Simulation summary

compound  space group  functional  remark  formation enthalpy [eV atom⁻¹]  experiment
Ru<sub>3</sub>Sb  Pm-3m, no. 221  GGA-PBE  doubtful: it includes the strain energy of another functional's geometry  0.34  -
TaAsO<sub>5</sub>  Pnma, no. 62  SevenNet-0+D3(BJ) (machine-learned potential)  -  -2.05  -
Ni<sub>4</sub>CoSi<sub>10</sub>  Immm, no. 71  GGA-PBE  -  -0.40  -
W2MoS9  Cmmm  GGA-PBE  -  -0.09  -
CsK3F4  Pm-3m  GGA-PBEsol  -  -2.66  -
SiGeC<sub>2</sub>  P31m, no. 157  GGA-PBEsol  -  0.28  -
Al<sub>2</sub>S<sub>3</sub>  R-3c, no. 167  r2SCAN+D4  doubtful: it includes the strain energy of another functional's geometry  -1.28  Al2S3 (P61): formation enthalpy -724 kJ/mol (single crystal, 298 K)
NbTa<sub>2</sub>Ge<sub>6</sub>  C222, no. 21  r²SCAN  doubtful: it includes the strain energy of another functional's geometry  -0.23  -